Calculated properties

compound  system  functional  remark  result
Σ41 (910)[001] symmetric tilt grain boundary in fcc Cu  -  r²SCAN  not checked against measurements; may depend on the cell's size  work of separation 2.91 J/m²
amorphous InGaZnO_x (In/Ga/Zn molar ratio 1/3/2)  O atom (bonded to 2 In, 1 Ga and 1 Zn; 3.05 Å from the defect) at interstitial H (charge -1; as H on metal; nearest metals In at 1.7 Å, Zn at 1.9 Å, Ga at 2.3 Å, Ga at 2.9 Å and In at 3.3 Å)  r²SCAN  not checked against measurements; a learned potential made the glass; usually not the lowest form at this charge; without the cell's charged background, about 0.2 eV higher per unit of positive charge; with the core hole its sign may differ  initial-state O 1s binding-energy shift (relative to its element's mean in the defect-free film) 0.10 eV; initial-state O 1s binding-energy shift (relative to the same atom without the defect) 0.13 eV